Computed values

compound	space group	system	theory	remark	result
amorphous In-Ga oxide (In:Ga = 2:1)	-	In atom (bonded to 6 O; 3.87 Å from the defect) at two interstitial H from a split H2 (charge 0; as one H on metal and a hydroxyl; the metals nearest to either H are In at 1.8 Å, Ga at 2.6 Å, In at 2.7 Å, In at 2.7 Å and In at 2.8 Å)	LAK on r2SCAN geometries	such values missed their lab check, which had only other elements; a learned potential made the glass	quadrupole coupling C_Q of ¹¹⁵In 167 MHz
single hafnium adatom at a close-packed step of Rh(100)	-	-	r2SCAN+rVV10	the program warned about an electronic state; the slab's magnetism may be an artefact	energy at the step's foot relative to the terrace -0.540 eV
α-As2Te3	C2/m	Fe on As's site, on the 4i site with 6 Te neighbours at a mean 2.88 Å	r2SCAN+rVV10	this charge state isn't settled	distance from the Fe atom to its nearest neighbour, Te (charge -1) 2.74 Å; displacement of the Fe atom from the lattice site (charge -1) 0.12 Å
gaseous Cr(CO)4(PMe3)	-	name: tetracarbonyl(trimethylphosphine)chromium	B2GP-PLYP-D3(BJ)//ωB97X-D3(BJ)	not checked against measurements; the double hybrid and the other functionals disagree; a ground state's spin is unsure; spin-contaminated; this method's vertical and adiabatic electronic energies are in an impossible order, so at least one is poor	adiabatic ionization energy 8.39 eV
MgO	-	complex of B at the Mg position and Ti at the Mg position, charge +1, spin 1, about C1 symmetry, nucleus: O with 5 Mg at 2.09 to 2.13 Å and 1 Ti at 2.13 Å, 2.13 Å from the atom with the most spin	r2SCAN on HSE06 geometries	in a test radical the isotropic part was over 25% off the all-electron value	isotropic ¹⁷O hyperfine coupling a -1.76 MHz; axial ¹⁷O hyperfine coupling b (A∥ = a + 2b) -2.36 MHz
*(CH3)3CNH2 → *(CH3)3CNH + *H on CH2CHCHCH2*-precovered Mo(110), 1.8 CH2CHCHCH2* nm⁻²	-	1.12 nm² cell	r2SCAN+rVV10//rev-vdW-DF2	the same calculation in rev-vdW-DF2 missed its lab check on clean surfaces' barriers; the layer has a lower arrangement that the search missed	activation barrier from the adsorbed reactant 0.67 eV; energy of the transition state less that on the clean surface, both relative to the gas 0.20 eV
m-ZrO2(-111) surface hydroxylated with 4.5 bridge-bonded OH per nm²	-	reaction O-H* + SiH2(NEt2)2 → O-SiH2(NEt2)* + HNEt2 (first ligand exchange), 1.33 nm² cell	RPBE//r2SCAN+rVV10	r2SCAN+rVV10 missed its lab check on barriers; a higher saddle may lie on the way; the path ends above the lowest product, and the step's own rise may be far lower	overall barrier (largest rise from any state to a later one, desorption included) 1.05 eV
α-cristobalite SiO2(101) with a single-silanol surface concentration of 4.9 × 10¹⁴ cm⁻²	-	reaction Al-O-H* + ZrCl4 → Al-O-ZrCl3* + HCl (next cycle's ligand exchange; following O-H* + AlMe3 → O-AlMe2* + CH4 and then O-AlMe2* + H2O → O-AlMe(OH)* + CH4 and then O-AlMe(OH)* + H2O → O-Al(OH)2* + CH4; the grafted Al is bonded to one O and one OH of the surface), 1.63 nm² cell	rev-vdW-DF2//r2SCAN+rVV10	not checked against measurements; the starting surface has a lower form	adsorption energy before reaction (negative if bound) -1.57 eV; reaction energy (from the separated reactants to the separated products) -0.40 eV; reaction energy (from the separated reactants to the separated products, at the best site found) -0.58 eV; reaction energy (from the separated reactants to the adsorbed products, before desorption) -0.81 eV; desorption energy of the gaseous product 0.41 eV